Simulation summary

PET-MAD-S 1.6 (machine-learned potential) gives SnCs₂BrClI₄ (space group I4mm) a cell volume per atom of 41.6 Å³/atom.

DFT-PBEsol predicts that scandium orthoaluminate (space group Cm) has a conduction-band effective mass of 0.71 mₑ.

GFN1-xTB (tight binding) predicts that CuPt-ordered InGaP2 (space group R3m) (+1% uniaxial strain along [0001]) has a cell volume per atom of 24.2 Å³/atom.

As measured, CrO2 (P42/mnm) has a = 4.42, c = 2.92 Å (rutile) and a density of 4.89 g/cm³ (rutile, X-ray density). DFT-PBEsol predicts that rutile chromium(IV) oxide has a cell length a of 4.394 Å, a lattice constant c of 2.890 Å, a mass per unit volume of 4.998 g cm⁻³ and an average nearest-neighbor distance of 1.884 Å.